When the second transition state in the aqueous cleavage of the Si-C bond of SiF3-CH3 (a cluster model of a low-k organosilicate) by water (1 further explicit water, in pure water, associative path; at this point: Si-C breaks and H transfer) is calculated with ωB97M-V/SMD//B3LYP-D4, the Wiberg bond index of the Si–C bond to the leaving group is 0.41, the IAO atomic charge at the Si centre is 1.97 e and the IAO atomic charge on the departing C atom is -0.92 e.

When the second intermediate in the aqueous cleavage of the Si-C bond of SiF3-CH3 (a cluster model of a low-k organosilicate) by acid hydrolysis with H3O⁺ (3 further explicit waters, etchant at 1 mol/L, associative path; at this point: adduct) is calculated with ωB97M-V/SMD//B3LYP-D4, the Wiberg bond index of the Si–C bond to the leaving group is 0.77, the IAO atomic charge at the Si centre is 1.87 e and the IAO atomic charge on the departing C atom is -0.92 e.

When the first transition state in the aqueous cleavage of the Si-C bond of Si(OH)3-C≡CH (a cluster model of a low-k film, as made or after a plasma) by OH⁻ (3 further explicit waters, etchant at 1 mol/L, associative path; at this point: Si-O forms and H transfer) is calculated with ωB97M-V/SMD//B3LYP-D4, the Wiberg bond index of the Si–C bond to the leaving group is 0.71, the IAO atomic charge at the Si centre is 1.77 e, the IAO atomic charge on the departing C atom is -0.45 e and the WBI(Si–O, forming) is 0.21.

When the transition state in the aqueous cleavage of the Si-C bond of Si(OH)3-C(SiH3)3 (a cluster model of SiC or SiCO) by water (3 further explicit waters, in pure water, direct path with no adduct; at this point: Si-O forms, Si-C breaks and 4 H transfers) is calculated with ωB97M-V/SMD//B3LYP-D4, the Wiberg bond index of the Si–C bond to the leaving group is 0.18, the IAO atomic charge at the Si centre is 1.89 e, the IAO atomic charge on the departing C atom is -1.51 e and the WBI(Si–O, forming) is 0.64.

When the intermediate in the aqueous cleavage of the Si-C bond of Si(OH)3-CH2SiH3 (a cluster model of SiC or SiCO) by water (3 further explicit waters, in pure water, associative path; at this point: adduct) is calculated with ωB97M-V/SMD//B3LYP-D4, the Wiberg bond index of the Si–C bond to the leaving group is 0.73, the IAO atomic charge at the Si centre is 1.77 e and the IAO atomic charge on the departing C atom is -1.11 e.

We ran ωB97M-V/SMD//B3LYP-D4 on the second transition state in the aqueous cleavage of the Si-C bond of Si(NH2)3-CH2SiH3 (a cluster model of SiCN) by acid hydrolysis with H3O⁺ (3 further explicit waters, etchant at 1 mol/L, associative path; at this point: Si-O forms and 2 H transfers) and found that its Wiberg bond index of the Si–C bond to the leaving group is 0.74, its IAO atomic charge at the Si centre is 1.65 e, its IAO atomic charge on the departing C atom is -1.09 e and its WBI(Si–O, forming) is 0.31.

We ran ωB97M-V/SMD//B3LYP-D4 on the second transition state in the aqueous cleavage of the Si-C bond of Si(OH)3-CH2OH (a cluster model of a low-k film, as made or after a plasma) by F⁻ (3 further explicit waters, etchant at 1 mol/L, associative path; at this point: Si-C breaks and H transfer) and found that its Wiberg bond index of the Si–C bond to the leaving group is 0.17, its IAO atomic charge at the Si centre is 1.94 e and its IAO atomic charge on the departing C atom is -0.58 e.

We ran ωB97M-V/SMD//B3LYP-D4 on the intermediate in the aqueous cleavage of the Si-C bond of Si(OH)3-CH2SiH3 (a cluster model of SiC or SiCO) by HF2⁻ (1 further explicit water, etchant at 1 mol/L, associative path; at this point: adduct) and found that its Wiberg bond index of the Si–C bond to the leaving group is 0.73, its IAO atomic charge at the Si centre is 1.82 e, its IAO atomic charge on the departing C atom is -1.12 e and its Wiberg index of the Si–F bond just formed is 0.40.

When aqueous Si(OH)3-CH2Cl (before any attack on the bond shown by the dash) is calculated with ωB97M-V/SMD//B3LYP-D4, the Wiberg bond index of the Si–C bond to the leaving group is 0.73, the IAO atomic charge at the Si centre is 1.87 e, the IAO atomic charge on the departing C atom is -0.72 e, the HOMO energy level (E_HOMO) is -10.399 eV and the LUMO energy (may be a diffuse state) is 0.659 eV.

When the first transition state in the aqueous cleavage of the Si-C bond of Si(OH)3-CH2CH2SiH3 (a cluster model of SiC or SiCO) by F⁻ (3 further explicit waters, etchant at 1 mol/L, associative path; at this point: Si-F forms) is calculated with ωB97M-V/SMD//B3LYP-D4, the Wiberg bond index of the Si–C bond to the leaving group is 0.75, the IAO atomic charge at the Si centre is 1.82 e, the IAO atomic charge on the departing C atom is -0.73 e and the WBI(Si–F, forming) is 0.19.

We ran ωB97M-V/SMD//B3LYP-D4 on the first transition state in the aqueous cleavage of the Si-C bond of Si(OH)3-C≡CH (a cluster model of a low-k film, as made or after a plasma) by F⁻ (3 further explicit waters, etchant at 1 mol/L, associative path; at this point: Si-F forms) and found that its Wiberg bond index of the Si–C bond to the leaving group is 0.71, its IAO atomic charge at the Si centre is 1.78 e, its IAO atomic charge on the departing C atom is -0.45 e and its WBI(Si–F, forming) is 0.21.

We ran ωB97M-V/SMD//B3LYP-D4 on the first transition state in the aqueous oxidation of the Si-C bond of SiF3-CH3 (a cluster model of a low-k organosilicate) by peracetic acid (3 further explicit waters, etchant at 1 mol/L, multistep oxidation; at this point: 2 Si-O bonds form and H transfer) and found that its Wiberg bond index of the Si–C bond to the leaving group is 0.80, its IAO atomic charge at the Si centre is 1.92 e and its IAO atomic charge on the departing C atom is -0.95 e.